Simulation summary

Q: What does rev-vdW-DF2 give for a parallel bilayer of WSi2N4 in AbBcBbA AbBcBbA stacking (at +4% biaxial strain, sites lettered from the bottom, anions in capitals) (remark: not checked against measurements)?
A: The energy referenced to the AbBcBbA BcCaCcB stacking configuration is 73.84 meV per unit cell and the vertical distance between the nearest atomic planes of adjacent layers is 3.565 Å.

Q: What does rev-vdW-DF2 give for a parallel MoSi2N4 bilayer with the top layer displaced halfway from AbBcBbA BcCaCcB to AbBcBbA CaAbAaC registry (εxx = εyy = -2%, atomic planes listed from the bottom, A/B/C for anions and a/b/c for cations) (remark: not checked against measurements)?
A: The energy referenced to the AbBcBbA BcCaCcB stacking configuration is 9.65 meV per unit cell and the vertical distance between the nearest atomic planes of adjacent layers is 3.068 Å.